{"formula": "Ta2VNb3C6", "sg": "C2/m", "case": "biaxially strained by +1.5% in the (100) plane", "xc": "PBEsol", "atomic volume [Å^3/atom]": 10.9}
{"formula": "BaCrSi2O7", "sg": "Cmcm", "xc": "PBE+U", "formation energy [eV per atom]": -2.94}
{"formula": "Ba3CoPtO6", "sg": "C2/c", "xc": "PBE+U", "formation energy [eV per atom]": -2.27}
{"formula": "FeNiO2", "sg": "P3m1", "case": "biaxially strained by -1.2% in the (0001) plane", "xc": "PBE", "remark": "doubtful", "total magnetic moment per atom [μB/atom]": 1.33}
{"formula": "Ga2AlBN4", "sg": "P3m1", "case": "at 2 GPa", "xc": "HSE06@PBE", "calculated lowest direct bandgap [eV]": 4.479}
{"formula": "PtPdMn4", "sg": "R-3m", "xc": "PBE", "remark": "not the ground state", "total magnetic moment per atom [μB/atom]": 2.84}
{"formula": "beta-InSe", "case": "at 0.5 GPa", "xc": "PBE+D3(BJ)", "lowest q = 0 optical phonon frequency ν_opt (minus sign if imaginary) [cm-1]": 19.56}
{"formula": "NaSn3", "sg": "Pm-3m", "case": "+2.4% uniaxial strain along [001], other dimensions held", "xc": "PBEsol", "calculated energy band gap [eV]": 0.00}
{"formula": "MgZnO2", "sg": "P3m1", "xc": "LDA+U", "calculated energy band gap [eV]": 2.21, "measured": "Mg0.5Zn0.5O (alloy): band gap = 4.5 eV (film, metastable solid solution)"}
{"formula": "TiSiO4", "sg": "Cmmm", "case": "at the lattice parameters of SnSiO4", "xc": "PBEsol", "bulk modulus [GPa]": 178}
{"formula": "NbSiC2", "sg": "R3m", "xc": "PET-OMAD-S (machine-learned potential)", "atomic volume [Å^3/atom]": 12.2}
{"formula": "LaYAl2O6", "sg": "R32", "xc": "PBEsol", "remark": "without LO-TO splitting", "top zone-centre optical mode [cm-1]": 755}
{"formula": "TiS2", "sg": "P-3m1", "xc": "PBE+D3(BJ)", "cell parameter a [Å]": 3.357, "c-axis lattice parameter [Å]": 5.519, "density [g/cc]": 3.451, "average nearest-neighbor distance [Å]": 2.409, "measured": "a = 3.41, c = 5.702 Å (298 K, powder X-ray diffraction), density = 3.22 g/cm³ (approximate)"}
{"formula": "In2AsSb", "sg": "P-4m2", "case": "biaxially strained by -1.5% in the (100) plane", "xc": "r2SCAN", "c-axis lattice parameter [Å]": 6.243, "density [g/cc]": 5.670, "average nearest-neighbor distance [Å]": 2.694, "minimum first-shell distance around As [Å]": 2.658, "maximum distance from As to its first-shell neighbors [Å]": 2.677, "lattice strain Δd/d_0 of the (100) planes [%]": 1.118}
{"formula": "rock-salt SrSe", "sg": "Fm-3m", "xc": "r2SCAN", "T_m [K]": 2444, "measured": "melting point = 1873 K (phase diagram)"}
{"formula": "GeS", "case": "2D sheet", "xc": "PBEsol", "harmonic mean of the directional hole effective masses [mₑ]": 0.178}
{"formula": "MgZnSi2O6", "sg": "C2/c", "xc": "PBEsol", "formation energy [eV per atom]": -2.62}
{"formula": "HfZrSe4", "sg": "Pmmn", "xc": "PBE", "remark": "doubtful: it includes the strain energy of another functional's geometry", "formation energy [eV per atom]": -1.05}
{"formula": "Si2GeP4", "sg": "P21/m", "case": "[001] axis strained uniaxially by +4.5%", "xc": "PBE", "E(ε) − E(0) [meV atom⁻¹]": 6.214, "σ_uniaxial (tensile > 0) [GPa]": 1.851}
{"formula": "GeSiO4", "sg": "P1", "case": "C2 site ordering, fraction of unlike pairs = 75%", "xc": "HSE06@PBE", "calculated energy band gap [eV]": 5.92}
{"formula": "Ca2SSe", "sg": "P-6m2", "xc": "r2SCAN", "atomic volume [Å^3/atom]": 30.2}
{"formula": "LiLaRu2O6", "sg": "P4/mmm", "xc": "SevenNet-l3i5 (machine-learned potential)", "Hill shear modulus [GPa]": 31.13, "Hill-averaged Young's modulus [GPa]": 87.96, "elastic stiffness constant C11 [GPa]": 255.7, "elastic stiffness constant C12 [GPa]": 100.3, "elastic stiffness constant C13 [GPa]": 142.5, "elastic stiffness constant C33 [GPa]": 231.7}
{"formula": "Lu2Mn2BiO7", "sg": "Cmc21", "xc": "r2SCAN", "total magnetic moment per atom [μB/atom]": 0.00}
{"formula": "Ta2TiC3", "sg": "P-3m1", "case": "[0001] axis strained uniaxially by -3.6%", "xc": "PBE", "cell parameter a [Å]": 3.169, "c-axis lattice parameter [Å]": 7.387, "density [g/cc]": 11.52, "average nearest-neighbor distance [Å]": 2.199, "minimum first-shell distance around Ti [Å]": 2.188, "maximum distance from Ti to its first-shell neighbors [Å]": 2.188}